- orthorhombic SrLaAu3(110) (Cmcm), 7.9 Å thick film: vdW-DF3-opt1 (remark: doubtful: it includes the strain energy of another functional's geometry) surface formation energy 0.97 J m-2
- monoclinic K2AgAuS2(010) (C2/m), 6.3 Å thick film: HSE06 hybrid DFT surface formation energy 0.16 J m-2
- hexagonal Nb2WCN2(11-20) (P-6m2), 4.4 Å thick film: HSE06 hybrid DFT (remark: doubtful: it includes the strain energy of another functional's geometry) surface formation energy 3.19 J m-2
- orthorhombic La3PAs2(001) (Immm), 12.9 Å thick film: DFT (PBEsol) surface formation energy 1.18 J m-2
- orthorhombic CaMn2NP(100) (Cmcm), 7.1 Å thick film: HSE06 hybrid DFT (remark: doubtful: it includes the strain energy of another functional's geometry) surface formation energy 0.99 J m-2
- tetragonal MoPt3Cu2(101) (P4/mmm), 8.0 Å thick film: r2SCAN meta-GGA surface formation energy 2.21 J m-2
- trigonal V4Cr2Mn3(10-10) (P-3m1), 13.9 Å thick film: HSE06 hybrid DFT (remark: doubtful: it includes the strain energy of another functional's geometry) surface formation energy 3.73 J m-2
- monoclinic CsAsF4(100) (C2), 7.6 Å thick film: PET-MAD-S 1.6 (machine-learned potential) surface formation energy 0.10 J m-2
- orthorhombic In4GeS3(100) (Pmmn), 11.1 Å thick film: r2SCAN+SOC (remark: doubtful: it includes the strain energy of another functional's geometry) surface formation energy 0.30 J m-2
- Mg3Si2 (P43212), (100) surface, 5.2 Å film: HSE06 hybrid DFT (remark: doubtful: it includes the strain energy of another functional's geometry) surface formation energy 0.74 J m-2
- trigonal Cr2Mn(11-20) (P-3m1), 9.8 Å thick film: HISS (remark: doubtful: it includes the strain energy of another functional's geometry) surface formation energy 3.92 J m-2
- tetragonal Ba2GeO4(001) (I4/mmm), 6.5 Å thick film: rigid-ion Morse (force field) surface formation energy 0.64 J m-2